Computed values

Ag7Al in Fm-3m, #225
functional: PBEsol
bulk modulus K: 121 GPa

AgHfTa in P4/nmm, #129
functional: PET-OMAD-S (machine-learned potential)
bulk modulus K: 134 GPa

chromium gallium carbide MAX phase in P63/mmc, #194
functional: r2SCAN
bulk modulus K: 205 GPa
experiment: bulk modulus 188 GPa (MAX phase)

Al2Ga2PAs3 in F-43m
functional: r2SCAN
bulk modulus K: 78 GPa

Tl2Ga2S3Te in Pm
functional: PET-OMat-S (machine-learned potential)
remark: doubtful: it relaxed to a cell whose proportions differ from the given one's by over 8%
bulk modulus K: 20 GPa

CdGaMgTi in Pmmm, #47, at the lattice parameters of MgTiZnGa
functional: PBEsol
bulk modulus K: 134 GPa

AgPt4U in F-43m, #216
functional: PET-OMat-S (machine-learned potential)
bulk modulus K: 178 GPa

Ti5In3 in Cmmm, on the lattice of Ti5Mg3
functional: PET-MAD-S 1.6 (machine-learned potential)
bulk modulus K: 94 GPa

CrSe6Zr3 in R-3, #148
functional: PET-OMat-S (machine-learned potential)
bulk modulus K: 48 GPa

B2AsSb in R3m
functional: r2SCAN
bulk modulus K: 118 GPa

Au2Cs2HfSe4 in C222, #21
functional: r2SCAN
bulk modulus K: 27 GPa

Al2CaIn2SrTe8 in P422, #89
functional: PBEsol
bulk modulus K: 27 GPa

GeNbV2 in Ama2, #40
functional: r2SCAN
bulk modulus K: 186 GPa

BaBiK in F-43m, #216
functional: SOGGA
bulk modulus K: 19 GPa

wurtzite InAs in P63mc
functional: r2SCAN
bulk modulus K: 58 GPa
experiment: InAs (F-43m): bulk modulus 57.94 GPa

Pt5Co2Sn in I4/mmm, on the lattice of Ni5Co2Sn
functional: MACE-MPA-0 (machine-learned potential)
bulk modulus K: 614 GPa

Al5P4As in R-3m
functional: PET-OMAD-S (machine-learned potential)
bulk modulus K: 101 GPa

Al3AuSc2 in P3m1, #156
functional: PET-MAD-S 1.6 (machine-learned potential)
bulk modulus K: 80 GPa

Cd2In3MgSc6 in C2/m, #12
functional: PBEsol
bulk modulus K: 72 GPa

AgCu2Se4Ti in I-42m, #121
functional: SevenNet-l3i5 (machine-learned potential)
bulk modulus K: 55 GPa

Ba5Mg6 in P-6m2, #187
functional: r2SCAN
bulk modulus K: 17 GPa

Ag3Al in Pm-3m, #221
functional: PBEsol
bulk modulus K: 119 GPa

Co5Zr in P6/mmm, #191
functional: EAM (force field)
bulk modulus K: 184 GPa

C8Hf2Ta3W3 in P2/m, #10
functional: r2SCAN
bulk modulus K: 332 GPa

lanthanum monogermanide in Cmcm, #63
functional: HISS
bulk modulus K: 72 GPa

LaO6Pb2Ta in R-3, #148
functional: SevenNet-l3i5 (machine-learned potential)
bulk modulus K: 89 GPa

CaTl2I4 in C2/m
functional: LDA
bulk modulus K: 17 GPa

AsBe2P3Si2 in P1, #1, P1-type order, 58% pairs of dissimilar atoms
functional: PET-OMat-S+D3(BJ) (machine-learned potential)
bulk modulus K: 93 GPa

InSc3Zn2 in P4/mmm, #123
functional: PET-OMat-S (machine-learned potential)
bulk modulus K: 71 GPa

FLaNb2NiO7 in P4/mmm, #123
functional: MACE-MPA-0 (machine-learned potential)
bulk modulus K: 119 GPa

BrCa2NiO3 in P4/nmm, #129
functional: r²SCAN+D3(BJ)
bulk modulus K: 58 GPa

AgCu2Sn4 in R-3m
functional: PET-OMat-S (machine-learned potential)
bulk modulus K: 60 GPa